[r2SCAN, averaged at 300 K] TaNbSe2Cl2 (space group Pmn21): mean hole effective mass m_h* = 0.72 m_e
[r²SCAN] MgPdSn (space group Pnma): enthalpy of formation = -0.51 eV/atom
[r²SCAN] BPS4 (space group I222): enthalpy of formation = -0.36 eV/atom
[r²SCAN] LiZr2N3 (space group C2/m): magnetic moment per atom = 0.00 μ_B/atom